Computed values

With DFT-LDA, we obtain for Zr3Si3N8 (P-6) a calculated smallest direct gap of 2.062 eV.
Calculations on In2GaAlS6 (R3) with MACE-MPA-0 (machine-learned potential) yield a Hill shear modulus of 16.91 GPa, an E_VRH of 47.01 GPa, a second-order elastic constant C11 of 118.7 GPa, a second-order elastic constant C12 of 71.29 GPa, a second-order elastic constant C13 of 39.34 GPa and a second-order elastic constant C33 of 111.5 GPa.
Calculations on PdPtNi6 (Pmm2) (spins ferromagnetic) with r2SCAN meta-GGA yield a total magnetic moment per atom of 0.68 Bohr magnetons per atom.
Calculations on Mn2NiCo (Pmm2) with DFT-LDA (remark: doubtful: it includes the strain energy of another functional's geometry) yield a formation energy from the elements of 0.03 eV/atom.
Calculations on Cu2Mn2PAs (P4mm) with WC yield a density of electronic states g(E) within roughly 0.2 eV on either side of the Fermi level of 0.337 states/eV per atom and a maximum local spin moment of 2.707 μB.
With SevenNet-l3i5 (machine-learned potential), we obtain for MgTiN2 (P63/mmc) a lowest zone-centre optic mode frequency (negative when imaginary) of -46.47 cm^-1.
With DFT (PBE), we obtain for L12 Pt3Zn (Pm-3m) (remark: doubtful) a density of electronic states g(E) within roughly 0.2 eV on either side of the Fermi level of 0.836 states/eV per atom.
Calculations on Ca2ZrFeO6 (Fm-3m) (on the lattice of Ba2ZrFeO6) with DFT (PBE) (remark: doubtful) yield an average nearest-neighbor distance ⟨dNN⟩ of 2.181 Å and a ⟨d⟩ from the Ca site to its 12 NNs of 2.898 Å.
With DFT (PBEsol), we obtain for strontium zirconium oxide (SrZrO3) (P4mm) (remark: without LO-TO splitting) a highest optical phonon frequency at Γ of 565 cm^-1.
Calculations on MgGeSb2 (Pna21) with BLYP+D3 yield a formation energy from the elements of -0.19 eV/atom.
With PBE+D3(BJ), we obtain for WMoSe2Te2 (P3m1) (-2.4% uniaxial strain along [1-100], other dimensions held) an E_strain of 6.923 meV per atom and an applied uniaxial stress (σ > 0 for tension) of -4.324 GPa.
With HSEsol, we obtain for a 2D sheet of HAlO2 (-1.2% uniaxial strain in its plane, at right angles to a shortest lattice vector) (remark: doubtful: the run may have ended in a false, metastable or unconverged electronic or spin state) an E_vac − E_VBM of 6.95 eV.